crystal	symmetry	system	functional	remark	result
Sb4SiSe8	F-43m	-	PBEsol+D3	-	theoretical band gap 0.44 eV
C₃Ge₄Si₇	Cm, no. 8	neutral Va_Si (site 7 of 7), 42-atom simulation cell	r2SCAN meta-GGA	-	largest shift of a host atom 0.458 Å
Rb2TaSCl5	I4mm	N substituting for S, 1 in 4	r2SCAN+D3(BJ)-ATM	-	substitution energy 3.10 eV
Mg2In5Bi	Pbam	(100) surface, 13.6 Å film	HSE06 hybrid DFT	doubtful: it includes the strain energy of another functional's geometry	surface energy 0.44 J/m2
AgN₂NaO₄	Fdd2, no. 43	(010) surface plane, t_film = 8.3 Å	BLYP	-	electron affinity 3.84 eV
marcasite iron disulphide	Pnnm, no. 58	neutral Va_Fe, 24-atom supercell, Fe-rich conditions	GGA-PBEsol	-	formation energy 3.27 eV
Ge₄NiPt₅	Amm2, no. 38	-	GGA-PBEsol	-	density of states within about 0.2 eV of the Fermi level 0.416 states/eV per atom; shear modulus (Hill average) 56.23 GPa; Young's modulus (Hill average) 153.3 GPa; Poisson's ratio (Hill average) 0.363; longitudinal speed of sound in a polycrystal 4.290 km/s; transverse speed of sound in a polycrystal 1.990 km/s
GaHf₃Sb₂Zr₃	P6̄2m, no. 189	(101̄0) surface plane, t_film = 6.5 Å	r2SCAN meta-GGA	-	mean distance to the nearest neighbour 2.796 Å; distance between the film's outermost nuclei 4.586 Å; shortest distance between two atoms 2.668 Å
Al₈CuGd₂Ge₄Pt	C2/m, no. 12	-	HSE06 hybrid DFT	doubtful: it includes the strain energy of another functional's geometry	formation energy -0.57 eV/atom
AgAuH₆Rb₂	I4/mmm, no. 139	(100) surface plane, t_film = 8.7 Å	HSE06 hybrid DFT	-	surface energy 0.14 J/m2
Mg3NiO4	Cmmm	-	r2SCAN meta-GGA	-	lattice constant a 5.918 Å; lattice constant b 8.382 Å; lattice constant c 2.972 Å
Al₂In₂PSb₃	Cmm2, no. 35	-	MACE-MPA-0 (machine-learned potential)	-	volume 30.1 Å³/atom
Ba₄Ga₂O	P2₁/m, no. 11	neutral Gaᵢ, 28-atom supercell, referenced to the pure elements	r2SCAN meta-GGA	-	formation energy -1.11 eV
CrRh	Cmmm, no. 65	-	DFT-LDA	doubtful: it includes the strain energy of another functional's geometry	formation energy -0.06 eV/atom
aluminum nitride	-	Ni_Al, 1/36 substitution	r2SCAN+rVV10	-	net spin moment of the cell 3 μB; largest spin moment on one atom 1.774 μB
Co₃Ru₃W₂	P6̄m2, no. 187	neutral Va_Co, 24-atom supercell, referenced to the pure elements	GGA-PBEsol	-	formation energy 2.66 eV
In4NPAs2	P-42m	Si substituting for As, 1 in 8	HSE06 hybrid DFT	-	substitution energy 1.94 eV
Ba₃NiO₄	R3̄c, no. 167	Cl_O (next to 6 Ba), 1/16 substitution	r2SCAN meta-GGA	doubtful: the run may have ended in a false, metastable or unconverged electronic or spin state	largest spin moment on one atom 1.367 μB
Sr3InO	Pm-3m	Ga substituting for In, 1 in 8	AM05	-	density of states within about 0.4 eV of the Fermi level 0.639 states/eV per atom
Al₂C₂CrNb₃	P3m1, no. 156	neutral Al_Nb (site 3 of 3), 32-atom supercell, referenced to the pure elements	optB88-vdW	doubtful: it includes the strain energy of another functional's geometry	formation energy 1.37 eV
Pd9CuBi2	P4/mmm	-	r2SCAN meta-GGA	-	density of states within about 0.4 eV of the Fermi level 0.629 states/eV per atom
Cd₄S₃Te	P4̄m2, no. 115	As_S (site 2 of 2), 1/12 substitution	r2SCAN meta-GGA	-	theoretical widest gap near the Fermi level 0.968 eV; theoretical gap between filled and empty levels 0.000 eV
MgPd₄Sn₂Sr	R3̄m, no. 166	(112̄0) surface plane, t_film = 11.3 Å	rev-vdW-DF2	doubtful: it includes the strain energy of another functional's geometry	surface energy 0.97 J/m2
Ni2SeTe2	P-1	(001) surface, 19.9 Å film	SevenNet-0 (machine-learned potential)	-	surface energy 0.09 J/m2